First-principles data

We ran BLYP on AgIn₃Sb₂Te₂ (P4̄m2, #115) (+3% biaxial strain in the (001) plane, other dimensions held) and found that its calculated bandgap energy is 0.00 eV.
We ran AM05 on MoV₂N (P4/nmm, #129) and found that its calculated bandgap energy is 0.00 eV.
When B5P2AsBi2 (C2) is calculated with LC-ωPBE, the calculated bandgap energy is 5.69 eV.
When LuCuO₂ (R3̄m, #166) is calculated with PBEsol, the calculated bandgap energy is 2.45 eV.